- carbon (Fd-3m), Va_C–Va_C, charge +1, spin 1/2, about Cs symmetry, nucleus: C with 3 C at 1.49 to 1.50 Å, 3.07 Å from the atom with the most spin, mean of 2 alike: HSE06 hybrid DFT (remark: may be spin-contaminated) A(¹³C) principal value (smallest in magnitude) 69.6 MHz, middle principal component of the carbon-13 HFC tensor (ordered by magnitude) 70.7 MHz, principal ¹³C hyperfine coupling constant of largest magnitude 155 MHz, core polarisation term of the ¹³C isotropic HFCC -31.9 MHz
- 4H-SiC (P63mc), vacancy of C, 4H polytype, charge +1, spin 1/2, on the quasi-cubic site of C, about Cs symmetry, nucleus: C with 4 Si at 1.85 to 1.90 Å, 1.85 Å from the atom with the most spin, mean of 2 alike: HSE06 hybrid DFT A(¹³C) principal value (smallest in magnitude) 19.1 MHz, middle principal component of the carbon-13 HFC tensor (ordered by magnitude) 19.2 MHz, principal ¹³C hyperfine coupling constant of largest magnitude 28.8 MHz, core polarisation term of the ¹³C isotropic HFCC -2.76 MHz